At the DFT (PBEsol) level, cubic Fe1 Mn1 Sn1 V1 (F-43m) shows an E_form of -0.09 eV atom⁻¹.

According to HSE06 hybrid DFT, tetragonal Hf1 N2 W3 (P4mm) has an E_form of -0.57 eV atom⁻¹.

At the r2SCAN meta-GGA level, Sn6Ge5Si5 (P3m1) shows an E_form of 0.12 eV atom⁻¹.

At the HSE06 hybrid DFT level, monoclinic Bi2 In6 P1 Sb3 (Cm) shows an E_form of -0.15 eV atom⁻¹.

According to HSE06 hybrid DFT, rhombohedral Ga2 Ru3 Ta3 (R3m) has an E_form of -0.46 eV atom⁻¹.

At the r2SCAN meta-GGA level, tetragonal Al5 Ti1 W2 (P4/mmm) shows an E_form of -0.20 eV atom⁻¹.

According to TM, tetragonal Sn1 Zr2 (P4/nmm) has an E_form of -0.59 eV atom⁻¹.

At the DFT-LDA level, cubic Hg1 Mo3 (Pm-3n) shows an E_form of 0.28 eV atom⁻¹.